Simulation summary

Crystal & Symmetry & Case & Functional & Remark & Result \\
\hline
TaVSb$_2$O$_{10}$ & #8 & - & PET-MAD-S 1.6 (machine-learned potential) & - & highest zone-centre vibration of the computed cell 987.4 cm⁻¹ \\
rock-salt aluminum nitride & - & - & PET-OMAD-S (machine-learned potential) & - & highest zone-centre vibration of the computed cell 724.9 cm⁻¹ \\
Si$_5$C$_3$ & #215 & - & MEAM (force field) & - & highest zone-centre vibration of the computed cell 997.1 cm⁻¹; energy of mixing from Si and C in the Fd-3m structure 50.33 meV/atom \\
CsKAgBiI6 & F-43m & - & PET-OMAD-S (machine-learned potential) & - & highest zone-centre vibration of the computed cell 129.8 cm⁻¹ \\
AlIn2BN4 & Cm & - & DFT (PBE) & - & highest zone-centre vibration of the computed cell 768.9 cm⁻¹ \\
Al$_{12}$AgAu$_3$ & #229 & - & MACE-MPA-0 (machine-learned potential) & - & highest zone-centre vibration of the computed cell 282.3 cm⁻¹; energy of mixing from Al3Ag and Al3Au in the Pm-3m structure 1.965 meV/atom \\
ordered Si$_{0.75}$Ge$_{0.25}$ & #115 & - & DFT (PBE) & - & highest zone-centre vibration of the computed cell 478.0 cm⁻¹; energy of mixing from Ge and Si in the Fd-3m structure 17.95 meV/atom \\
Ag2NbAsO6 & R32 & - & MACE-MPA-0 (machine-learned potential) & doubtful: it relaxed to a cell whose proportions differ from the given one's by over 8% & highest zone-centre vibration of the computed cell 823.4 cm⁻¹; energy of mixing from AgAsO3 and AgNbO3 in the R-3c structure 19.02 meV/atom \\
Sc2Zn2InGaO8 & Cm & - & MACE-MPA-0 (machine-learned potential) & - & highest zone-centre vibration of the computed cell 662.4 cm⁻¹; energy of mixing from ScZnInO4 and ScZnGaO4 in the R3m structure -1.928 meV/atom \\
InAl2As3 & I-4m2 & - & DFT (PBEsol) & - & highest zone-centre vibration of the computed cell 367.5 cm⁻¹ \\
rock-salt gadolinium nitride & - & - & PET-OMat-S (machine-learned potential) & - & highest zone-centre vibration of the computed cell 338.7 cm⁻¹ \\
Cd$_2$SbPO$_6$ & - & free-standing 2D crystal & DFT (PBEsol) & - & highest zone-centre vibration of the computed cell 984.1 cm⁻¹ \\